formula & space group & system & method & remark & result \\
\hline
trigonal W2SSe3 & P-3m1 & ordered P-3m1 structure with 5% unlike-atom pairs & r2SCAN+rVV10 & doubtful: it includes the strain energy of another functional's geometry & energy relative to the P3m1 order 0.832 meV/atom \\
hexagonal WSSe & P-6m2 & - & rev-vdW-DF2 & - & energy relative to the P3m1 order 1.957 meV/atom \\
hexagonal In4Se3S & P-6m2 & - & PBEsol+D3 & doubtful: it includes the strain energy of another functional's geometry & energy relative to the P3m1 order 0.035 meV/atom \\
trigonal Mo2SSe3 & P-3m1 & ordered P-3m1 structure with 5% unlike-atom pairs & r2SCAN+rVV10 & - & energy relative to the P3m1 order 1.112 meV/atom \\
hexagonal Mo2S3Se & P-6m2 & ordered P-6m2 structure with 20% unlike-atom pairs & GFN1-xTB (tight binding) & doubtful: it relaxed to a cell whose proportions differ from the given one's by over 8% & energy relative to the P3m1 order 2.298 meV/atom \\
trigonal Sn2SSe3 & P-3m1 & ordered P-3m1 structure with 12% unlike-atom pairs & LDA (VWN) & doubtful: it includes the strain energy of another functional's geometry & energy relative to the P3m1 order 0.066 meV/atom \\
hexagonal W2S3Se & P-6m2 & ordered P-6m2 structure with 15% unlike-atom pairs & LDA & doubtful: it includes the strain energy of another functional's geometry & energy relative to the P3m1 order 2.196 meV/atom \\
In4SeS3 & P-3m1 & P-3m1 order with 17% unlike pairs & PBE+D3(BJ) & - & energy relative to the P3m1 order 0.060 meV/atom \\
hexagonal TaNbVN3 & P-6m2 & ordered P-6m2 structure with 0% unlike-atom pairs & PET-MAD-S 1.6 (machine-learned potential) & - & energy relative to the P3m1 order 11.28 meV/atom \\
TaNbC2 & P-3m1 & - & RPBE & doubtful: it includes the strain energy of another functional's geometry & energy relative to the P3m1 order 2.126 meV/atom \\
ZrMoN2 & P-3m1 & P-3m1 order with 25% unlike pairs & PET-OMAD-S (machine-learned potential) & - & energy relative to the P3m1 order -2.332 meV/atom \\
trigonal MoSSe & P-3m1 & - & GFN1-xTB (tight binding) & doubtful: it relaxed to a cell whose proportions differ from the given one's by over 8% & energy relative to the P3m1 order -11.18 meV/atom \\
GaInN2 & Pmc21 & Pm order with 67% unlike pairs & PET-MAD-S 1.6 (machine-learned potential) & - & energy relative to the P3m1 order -49.89 meV/atom \\
trigonal Cd2Zn2Se2TeS & P31m & - & PBEsol & - & energy relative to the P3m1 order -13.19 meV/atom; hole mass (harmonic mean over directions) 0.244 m_e \\
monoclinic InAlN2 & Cm & ordered Cm structure with 54% unlike-atom pairs & PBEsol & - & energy relative to the P3m1 order -33.49 meV/atom \\
trigonal Al4SeS3 & P-3m1 & ordered P-3m1 structure with 0% unlike-atom pairs & RPBE+D3 & - & energy relative to the P3m1 order -0.132 meV/atom \\
Zr2SSe3 & P-3m1 & P-3m1 order with 12% unlike pairs & PET-OMat-S (machine-learned potential) & doubtful: it includes the strain energy of another functional's geometry & energy relative to the P3m1 order -0.562 meV/atom \\
trigonal HfTiVN3 & P-3m1 & ordered P-3m1 structure with 33% unlike-atom pairs & PW91 & doubtful: it includes the strain energy of another functional's geometry & energy relative to the P3m1 order -1.608 meV/atom \\
trigonal Sn3S2Se4 & P-3m1 & ordered P-3m1 structure with 17% unlike-atom pairs & PET-OMat-S+D3(BJ) (machine-learned potential) & - & energy relative to the P3m1 order -2.338 meV/atom \\
Ga5Al3N8 & Cm & Cm order with 58% unlike pairs & PET-MAD-S 1.6 (machine-learned potential) & - & energy relative to the P3m1 order -1.678 meV/atom \\
TiW3Al2C2 & P-3m1 & P-3m1 order with 0% unlike pairs & AM05 & doubtful: it includes the strain energy of another functional's geometry & energy relative to the P3m1 order 51.91 meV/atom \\
trigonal HfZrTiN3 & P-3m1 & ordered P-3m1 structure with 0% unlike-atom pairs & PBE & doubtful: it includes the strain energy of another functional's geometry & energy relative to the P3m1 order 3.947 meV/atom \\
trigonal ZrTiVN3 & P-3m1 & ordered P-3m1 structure with 0% unlike-atom pairs & rSCAN & doubtful: it includes the strain energy of another functional's geometry & energy relative to the P3m1 order 1.031 meV/atom \\
hexagonal NbSSe & P-6m2 & ordered P-6m2 structure with 5% unlike-atom pairs & PBE+D3(BJ) & - & energy relative to the P3m1 order 4.539 meV/atom \\